Calculated properties

amorphous SiO2 with 4.1 OH/nm², band of the antisymmetric Si-Cl stretch of Cl bonded to Si (one mode per cell) at the reacting site after the step O-H* + Si(nPr)Cl3 → O-Si(nPr)Cl2* + HCl, cell area 1.5 nm² / PBEsol (remark: not checked against measurements; one small patch, and a learned potential made the glass; the product may have lower forms; rough, from few k-points) / infrared band strength per cell, summed over the two in-plane axes: 73 km/mol